1. SnIn2ZnP4 (No. 121): full matrix elements in PBEsol, on HSE06's bands hole mobility from full matrix elements 250 cm²/(V s)
2. Sn2Ba3 (No. 96): r²SCAN net moment 0.00 μB/atom
3. zinc-blende AlP: strained cells' stresses (r²SCAN+rVV10) longitudinal modulus, as AMSET was given it 160 GPa
4. AlSr2BaO4F (No. 140), temperature: 600, carriers: electrons, doping: 19: AMSET, without screening, in r²SCAN with spin-orbit coupling mobility of electrons at 600 K by AMSET 3 cm²/(V s), Seebeck coefficient with 10¹⁹ electrons per cm³ at 600 K by AMSET -436 μV/K, peak power factor with electrons at 600 K by AMSET 3.2 μW/(cm K²)
5. Pd4CaGe2 (No. 136): linear response in r²SCAN electron-phonon coupling λ 0.42
6. V2WO6 (P42/mnm), (110) surface: r²SCAN work function 5.05 eV
7. Sc4Sr3O9 (No. 146): r²SCAN+rVV10 shear modulus 64 GPa, Young's modulus 166 GPa
8. BiGa2Sb (No. 122): r²SCAN+rVV10 free path beyond which half of the heat is carried at 300 K by the Boltzmann equation in r2SCAN 318.7 nm, share of the heat-carrying phonons' scattering that is by four-phonon collisions at 300 K by the Boltzmann equation in r2SCAN 25.8 %
9. Sc4PbSe3 (No. 139): the bands' velocities (r²SCAN, with PBEsol's spin-orbit correction) plasma energy in r2SCAN, with any correction for spin-orbit coupling 3.70 eV
10. Mg2In2S5 (P-3m1): HSE calculated least direct gap 2.15 eV
11. Y5Ru (C2/m): r²SCAN net moment 0.00 μB/atom
12. tetragonal SiS2 (I-42d): r²SCAN electronic permittivity by r2SCAN 4.99
13. GaTi3N (No. 221): r²SCAN calculated band gap 0.00 eV
14. CoNiPt2 (P4/mmm): r²SCAN net moment 0.93 μB/atom
15. Ti4K2O9 (No. 12): r²SCAN electronic permittivity by r2SCAN 4.11
16. Ag2Sc (No. 139): r²SCAN resistivity at 300 K of a square wire 8 nm wide in r2SCAN, with any correction for spin-orbit coupling 22.8 μΩ cm, Drude lifetime of the electrons at 300 K 27.1 fs, phonon-limited resistivity at 77 K by Ziman's formula in r2SCAN, with any correction for spin-orbit coupling 1.56 μΩ cm, plasma energy in r2SCAN 4.43 eV, rise of the phonon-limited resistivity with temperature at 300 K in r2SCAN, with any correction for spin-orbit coupling 0.359 % per K, ratio of the highest to the lowest resistivity by direction in r2SCAN, with any correction for spin-orbit coupling 1.09